First-principles data

Calculations on trigonal InCdTiCl$_6$ in P312 with GGA-PBEsol yield an incompressibility of 20 GPa.
With rVV10, we obtain for triclinic IBrCl$_2$ in P$\bar{1}$ an incompressibility of 14 GPa.
Calculations on orthorhombic disodium selenide in Cmcm (at the lattice parameters of Ag$_2$Se) with GGA-PBEsol yield an incompressibility of 32 GPa.
Calculations on CsIn4I5 in R-3m with r²SCAN yield an incompressibility of 14 GPa.